Calculated properties

Q: What does DFT (r2SCAN) give for Ti2Rh3Cu in #164?
A: The compression modulus is 214 GPa.

Q: What does DFT (r2SCAN) give for Na3GaS3 in P21/c?
A: The compression modulus is 28 GPa.

Q: What does DFT (r2SCAN) give for ScZrRuIr in F-43m?
A: The compression modulus is 187 GPa.

Task: estimate the DFT (r2SCAN) result for foordite (tin niobate).
Answer: compression modulus 112 GPa

Task: estimate the DFT (r2SCAN) result for BaWTeO5F2 in #14.
Answer: compression modulus 44 GPa

Task: estimate the DFT (r2SCAN) result for Ti2V in #65.
Answer: compression modulus 106 GPa

Q: What does DFT (r2SCAN) give for HfAuGa in #216?
A: The compression modulus is 137 GPa.

Q: What does DFT (r2SCAN) give for LaAgAl3 in #119?
A: The compression modulus is 79 GPa.